First-principles data

BEEF-vdW run on rhombohedral Li2MgCdN2 in R3m, no. 160 finished: Hill shear modulus = 51.79 GPa, isotropic Young's modulus in the Voigt–Reuss–Hill (VRH) scheme = 130.1 GPa, C11 = 156.6 GPa, C12 = 38.81 GPa, C13 = 71.44 GPa
EAM (force field) run on rhombohedral ZrTaFeAl3 in R3m, no. 160 (remark: doubtful: it relaxed to a cell whose proportions differ from the given one's by over 8%) finished: Hill shear modulus = 45.19 GPa, isotropic Young's modulus in the Voigt–Reuss–Hill (VRH) scheme = 122.0 GPa, C11 = 212.6 GPa, C12 = 113.4 GPa, C13 = 99.24 GPa, C33 = 179.3 GPa
vdW-DF3-opt2 run on triclinic AsSBr in P-1, no. 2 (remark: doubtful: the cell is unstable against strain in DFT) finished: Hill shear modulus = 9.16 GPa, isotropic Young's modulus in the Voigt–Reuss–Hill (VRH) scheme = 24.33 GPa, Poisson's ratio (Voigt–Reuss–Hill average) = 0.329
MACE-MPA-0 (machine-learned potential) run on orthorhombic Sc2HfN3 in Immm, no. 71 finished: Hill shear modulus = 174.9 GPa, isotropic Young's modulus in the Voigt–Reuss–Hill (VRH) scheme = 417.8 GPa, Poisson's ratio (Voigt–Reuss–Hill average) = 0.194, longitudinal sound velocity v_l (polycrystalline) = 7.835 km s⁻¹, polycrystalline shear wave velocity = 4.828 km s⁻¹, elastic Debye temperature θ_D = 703.6 K
PET-MAD-S 1.6 (machine-learned potential) run on monoclinic La3Y3Bi3Te2Se in Cm, no. 8 finished: Hill shear modulus = 26.51 GPa, isotropic Young's modulus in the Voigt–Reuss–Hill (VRH) scheme = 67.99 GPa, ω_max(Γ) of the simulation cell = 145.8 cm^-1, alloy formation enthalpy from the R3m parent compounds LaYBiTe and LaYBiSe = 5.217 meV per atom, Poisson's ratio (Voigt–Reuss–Hill average) = 0.282, longitudinal sound velocity v_l (polycrystalline) = 3.502 km s⁻¹
PET-OMAD-S (machine-learned potential) run on tetragonal In5NP4 in I-4, no. 82 finished: Hill shear modulus = 33.01 GPa, isotropic Young's modulus in the Voigt–Reuss–Hill (VRH) scheme = 86.25 GPa, C11 = 110.3 GPa, C12 = 51.25 GPa, C13 = 60.37 GPa, C33 = 103.3 GPa
SevenNet-l3i5 (machine-learned potential) run on YCo2BSi in I4mm finished: Hill shear modulus = 66.37 GPa, isotropic Young's modulus in the Voigt–Reuss–Hill (VRH) scheme = 170.7 GPa, C11 = 254.4 GPa, C12 = 108.5 GPa, C13 = 100.6 GPa, C33 = 136.7 GPa
PBEsol run on tetragonal In2SnTe in I-42d, no. 122 finished: Hill shear modulus = 15.58 GPa, isotropic Young's modulus in the Voigt–Reuss–Hill (VRH) scheme = 40.82 GPa, C11 = 48.46 GPa, C12 = 29.98 GPa, C13 = 28.68 GPa, C33 = 50.68 GPa
PET-MAD-S 1.6 (machine-learned potential) run on orthorhombic WIn2PO8 in Cmmm, no. 65 finished: Hill shear modulus = 104.0 GPa, isotropic Young's modulus in the Voigt–Reuss–Hill (VRH) scheme = 269.7 GPa, Poisson's ratio (Voigt–Reuss–Hill average) = 0.296, longitudinal sound velocity v_l (polycrystalline) = 7.029 km s⁻¹, polycrystalline shear wave velocity = 3.781 km s⁻¹, elastic Debye temperature θ_D = 567.1 K
MACE-MPA-0 (machine-learned potential) run on rhombohedral In2CO in R-3m, no. 166 finished: Hill shear modulus = 26.30 GPa, isotropic Young's modulus in the Voigt–Reuss–Hill (VRH) scheme = 73.31 GPa, C11 = 159.8 GPa, C12 = 92.51 GPa, C13 = 78.78 GPa, C33 = 219.6 GPa
LDA run on SrCaAgBi in F-43m finished: Hill shear modulus = 22.71 GPa, isotropic Young's modulus in the Voigt–Reuss–Hill (VRH) scheme = 58.06 GPa, C11 = 74.26 GPa, C12 = 28.39 GPa, C44 = 22.56 GPa, Poisson's ratio (Voigt–Reuss–Hill average) = 0.279
MACE-MPA-0 (machine-learned potential) run on MgHgO2 in Pmmn (remark: doubtful: the cell is unstable against strain in DFT) finished: Hill shear modulus = 36.14 GPa, isotropic Young's modulus in the Voigt–Reuss–Hill (VRH) scheme = 95.43 GPa, Poisson's ratio (Voigt–Reuss–Hill average) = 0.320, longitudinal sound velocity v_l (polycrystalline) = 4.105 km s⁻¹, polycrystalline shear wave velocity = 2.111 km s⁻¹, elastic Debye temperature θ_D = 298.2 K
PET-MAD-S 1.6+D3(BJ) (machine-learned potential) run on trigonal MgZn5O6 in P31m, no. 157 finished: Hill shear modulus = 41.07 GPa, isotropic Young's modulus in the Voigt–Reuss–Hill (VRH) scheme = 112.7 GPa, C11 = 205.2 GPa, C12 = 127.2 GPa, C13 = 110.9 GPa, C33 = 208.2 GPa
PET-MAD-S 1.6 (machine-learned potential) run on orthorhombic La2PdGe in Amm2, no. 38 finished: Hill shear modulus = 20.35 GPa, isotropic Young's modulus in the Voigt–Reuss–Hill (VRH) scheme = 54.21 GPa, Poisson's ratio (Voigt–Reuss–Hill average) = 0.332, longitudinal sound velocity v_l (polycrystalline) = 3.372 km s⁻¹, polycrystalline shear wave velocity = 1.691 km s⁻¹, elastic Debye temperature θ_D = 189.1 K
PBEsol run on orthorhombic Hg4Se3Te in Amm2, no. 38 finished: Hill shear modulus = 13.74 GPa, isotropic Young's modulus in the Voigt–Reuss–Hill (VRH) scheme = 37.67 GPa, ω_max(Γ) of the simulation cell = 167.8 cm^-1, Poisson's ratio (Voigt–Reuss–Hill average) = 0.371, longitudinal sound velocity v_l (polycrystalline) = 2.888 km s⁻¹, polycrystalline shear wave velocity = 1.310 km s⁻¹
PET-OMAD-S (machine-learned potential) run on rhombohedral In3Al4As7 in R3m, no. 160 finished: Hill shear modulus = 29.11 GPa, isotropic Young's modulus in the Voigt–Reuss–Hill (VRH) scheme = 75.27 GPa, C11 = 105.1 GPa, C12 = 41.25 GPa, C13 = 33.67 GPa, C33 = 117.4 GPa
SevenNet-l3i5 (machine-learned potential) run on tetragonal Lu2VAsO8 in I-4m2, no. 119 finished: Hill shear modulus = 55.53 GPa, isotropic Young's modulus in the Voigt–Reuss–Hill (VRH) scheme = 146.7 GPa, C11 = 239.9 GPa, C12 = 51.57 GPa, C13 = 91.05 GPa, C33 = 299.9 GPa
PET-OMat-S (machine-learned potential) run on half-Heusler VCoGe finished: Hill shear modulus = 74.57 GPa, isotropic Young's modulus in the Voigt–Reuss–Hill (VRH) scheme = 194.2 GPa, C11 = 260.4 GPa, C12 = 115.6 GPa, C44 = 76.07 GPa, Poisson's ratio (Voigt–Reuss–Hill average) = 0.302
MACE-MPA-0 (machine-learned potential) run on BaZrCu in P4/nmm (remark: doubtful: it relaxed to a cell whose proportions differ from the given one's by over 8%) finished: Hill shear modulus = 11.97 GPa, isotropic Young's modulus in the Voigt–Reuss–Hill (VRH) scheme = 32.26 GPa, C11 = 53.14 GPa, C12 = 27.64 GPa, C13 = 32.27 GPa, C33 = 34.67 GPa
PET-OMAD-S (machine-learned potential) run on orthorhombic TiSiC2 in Pmn21, no. 31 finished: Hill shear modulus = 50.68 GPa, isotropic Young's modulus in the Voigt–Reuss–Hill (VRH) scheme = 138.4 GPa, Poisson's ratio (Voigt–Reuss–Hill average) = 0.365, longitudinal sound velocity v_l (polycrystalline) = 8.170 km s⁻¹, polycrystalline shear wave velocity = 3.765 km s⁻¹, elastic Debye temperature θ_D = 557.8 K
PET-OMAD-S (machine-learned potential) run on rhombohedral BaCaIrGa in R3m, no. 160 finished: Hill shear modulus = 15.95 GPa, isotropic Young's modulus in the Voigt–Reuss–Hill (VRH) scheme = 42.73 GPa, C11 = 66.18 GPa, C12 = 41.12 GPa, C13 = 23.09 GPa, C33 = 92.28 GPa
LDA run on Cd2HgSTe2 in Imm2 finished: Hill shear modulus = 14.85 GPa, isotropic Young's modulus in the Voigt–Reuss–Hill (VRH) scheme = 40.57 GPa, Poisson's ratio (Voigt–Reuss–Hill average) = 0.366, longitudinal sound velocity v_l (polycrystalline) = 3.293 km s⁻¹, polycrystalline shear wave velocity = 1.512 km s⁻¹, elastic Debye temperature θ_D = 162.6 K
MACE-MPA-0 (machine-learned potential) run on Hf2SnN MAX phase in P63/mmc, no. 194 finished: Hill shear modulus = 69.50 GPa, isotropic Young's modulus in the Voigt–Reuss–Hill (VRH) scheme = 181.4 GPa, C11 = 230.1 GPa, C12 = 106.2 GPa, C13 = 123.0 GPa, C33 = 232.8 GPa
PET-MAD-S 1.6 (machine-learned potential) run on hexagonal K2CdHgSb2 in P-6m2, no. 187 finished: Hill shear modulus = 17.33 GPa, isotropic Young's modulus in the Voigt–Reuss–Hill (VRH) scheme = 42.08 GPa, C11 = 77.03 GPa, C12 = 23.38 GPa, C13 = 9.07 GPa, C33 = 24.13 GPa
MACE-MPA-0 (machine-learned potential) run on Sr2Ni3AuZn4 in Amm2 finished: Hill shear modulus = 23.79 GPa, isotropic Young's modulus in the Voigt–Reuss–Hill (VRH) scheme = 63.63 GPa, ω_max(Γ) of the simulation cell = 197.3 cm^-1, alloy formation enthalpy from the I4/mmm parent compounds SrAu2Zn2 and SrNi2Zn2 = -7.857 meV per atom, Poisson's ratio (Voigt–Reuss–Hill average) = 0.338, longitudinal sound velocity v_l (polycrystalline) = 3.719 km s⁻¹
MACE-MPA-0 (machine-learned potential) run on trigonal MgCd3STe3 in P3m1, no. 156 finished: Hill shear modulus = 12.24 GPa, isotropic Young's modulus in the Voigt–Reuss–Hill (VRH) scheme = 32.98 GPa, C11 = 53.77 GPa, C12 = 29.86 GPa, C13 = 23.59 GPa, C33 = 62.45 GPa
PET-MAD-S 1.6 (machine-learned potential) run on rhombohedral KAlSbH in R3m, no. 160 finished: Hill shear modulus = 16.74 GPa, isotropic Young's modulus in the Voigt–Reuss–Hill (VRH) scheme = 41.75 GPa, C11 = 64.46 GPa, C12 = 20.54 GPa, C13 = 9.62 GPa, C33 = 45.70 GPa
WC run on tetragonal CaSnS2 in P4/mmm, no. 123 finished: Hill shear modulus = 33.19 GPa, isotropic Young's modulus in the Voigt–Reuss–Hill (VRH) scheme = 84.59 GPa, Poisson's ratio (Voigt–Reuss–Hill average) = 0.274, longitudinal sound velocity v_l (polycrystalline) = 5.162 km s⁻¹, polycrystalline shear wave velocity = 2.879 km s⁻¹, elastic Debye temperature θ_D = 335.1 K
PET-OMAD-S (machine-learned potential) run on tetragonal Na2BaSrAs2 in P-4m2, no. 115 finished: Hill shear modulus = 11.29 GPa, isotropic Young's modulus in the Voigt–Reuss–Hill (VRH) scheme = 29.85 GPa, C11 = 43.38 GPa, C12 = 24.43 GPa, C13 = 16.07 GPa, C33 = 51.63 GPa
MACE-MPA-0 (machine-learned potential) run on tetragonal RbK3In4Pb2Sn2 in I4mm, no. 107 finished: Hill shear modulus = 8.05 GPa, isotropic Young's modulus in the Voigt–Reuss–Hill (VRH) scheme = 20.59 GPa, ω_max(Γ) of the simulation cell = 113.1 cm^-1, alloy formation enthalpy from the P4mm parent compounds Rb2In2PbSn and K2In2PbSn = -0.647 meV per atom, Poisson's ratio (Voigt–Reuss–Hill average) = 0.279, longitudinal sound velocity v_l (polycrystalline) = 2.296 km s⁻¹
PBEsol run on tetragonal YAlO2S in P4mm, no. 99 finished: Hill shear modulus = 68.55 GPa, isotropic Young's modulus in the Voigt–Reuss–Hill (VRH) scheme = 173.9 GPa, C11 = 247.8 GPa, C12 = 111.0 GPa, C13 = 65.37 GPa
PET-MAD-S 1.6 (machine-learned potential) run on tetragonal Ti3WZn2 in P4/mmm, no. 123 finished: Hill shear modulus = 45.28 GPa, isotropic Young's modulus in the Voigt–Reuss–Hill (VRH) scheme = 121.5 GPa, C11 = 170.8 GPa, C12 = 124.5 GPa, C13 = 103.0 GPa, C33 = 154.3 GPa